Computed values

Crystal	Symmetry	Functional	Result
ZnGa2VO6	C2/c	HSE06	calculated smallest direct band-gap energy Eg,dir 2.94 eV
RaSr(O2)2	C2/m	HSE06	calculated smallest direct band-gap energy Eg,dir 4.83 eV; calculated band gap including spin-orbit coupling 4.47 eV; calculated Eg^dir (with SOC) 4.81 eV
N3 Sc1 W1	R3c	GW (G0W0 from r2SCAN)	calculated smallest direct band-gap energy Eg,dir 2.36 eV; quasiparticle weight at the valence band maximum 0.75; quasiparticle weight at the conduction band minimum 0.78; calculated band gap including spin-orbit coupling 2.20 eV; calculated Eg^dir (with SOC) 2.23 eV
K2 Pu1 S4 Sb1	P2/m	HSE06	calculated smallest direct band-gap energy Eg,dir 2.00 eV
C12H18MnO14S2	P-1	HSE06	calculated smallest direct band-gap energy Eg,dir 3.06 eV
B2 Ca1 O6 Sr2	C2/m	HSE06	calculated smallest direct band-gap energy Eg,dir 5.69 eV; calculated band gap including spin-orbit coupling 5.69 eV
B1 O8 Rb1 Si3	C2	HSE06	calculated smallest direct band-gap energy Eg,dir 7.17 eV; calculated band gap including spin-orbit coupling 7.04 eV
Cm3SbO7	Cmcm	HSE06	calculated smallest direct band-gap energy Eg,dir 3.62 eV; calculated band gap including spin-orbit coupling 3.08 eV
Ir1 K3 O6 Zn2	C2/m	HSE06	calculated smallest direct band-gap energy Eg,dir 1.06 eV
C18H14Br4N2O6	P-1	HSE06	calculated smallest direct band-gap energy Eg,dir 2.96 eV; calculated band gap including spin-orbit coupling 2.92 eV
H6 Li2 O6 Pb1	P21/c	HSE06	calculated smallest direct band-gap energy Eg,dir 4.24 eV; calculated band gap including spin-orbit coupling 4.19 eV; calculated Eg^dir (with SOC) 4.25 eV
Na2LiMnH6	Fm-3m	HSE06	calculated smallest direct band-gap energy Eg,dir 2.92 eV
Cs3At2Br	P-3m1	HSE06	calculated smallest direct band-gap energy Eg,dir 4.24 eV; calculated band gap including spin-orbit coupling 3.38 eV; calculated Eg^dir (with SOC) 3.38 eV
Na(H3PO4)(H2PO4)	P21/c	HSE06	calculated smallest direct band-gap energy Eg,dir 7.57 eV; calculated band gap including spin-orbit coupling 7.57 eV
Pb2YPaS6	R3	HSE06	calculated smallest direct band-gap energy Eg,dir 2.86 eV; calculated band gap including spin-orbit coupling 2.44 eV; calculated Eg^dir (with SOC) 2.61 eV
Al1 Ca3 N3	P21/c	HSE06	calculated smallest direct band-gap energy Eg,dir 3.77 eV; calculated band gap including spin-orbit coupling 3.64 eV
C14H9CuN6S	P-1	r2SCAN+rVV10	calculated smallest direct band-gap energy Eg,dir 0.68 eV
CsIn7S9	Pmmn	HSE06	calculated smallest direct band-gap energy Eg,dir 2.55 eV; calculated band gap including spin-orbit coupling 2.48 eV
Li1 Mg1 O4 Sb1	Imma	HSE06	calculated smallest direct band-gap energy Eg,dir 4.63 eV; calculated band gap including spin-orbit coupling 4.45 eV; calculated Eg^dir (with SOC) 4.63 eV
Ba2 Np1 O6 Ru1	Fm-3m	HSE06	calculated smallest direct band-gap energy Eg,dir 1.34 eV
Pb1 S2 Tl2	P-3m1	HSE06	calculated smallest direct band-gap energy Eg,dir 0.76 eV; calculated band gap including spin-orbit coupling 0.00 eV
Ag1 Cu2 F8 Ge1	P-1	HSE06	calculated smallest direct band-gap energy Eg,dir 0.55 eV
O2 Pt1 Rb3	Pnnm	HSE06	calculated smallest direct band-gap energy Eg,dir 1.74 eV
La2 O5 Pd2	P42/m	GW (G0W0 from r2SCAN)	calculated smallest direct band-gap energy Eg,dir 2.77 eV; quasiparticle weight at the valence band maximum 0.73; quasiparticle weight at the conduction band minimum 0.74; calculated band gap including spin-orbit coupling 2.62 eV; calculated Eg^dir (with SOC) 2.72 eV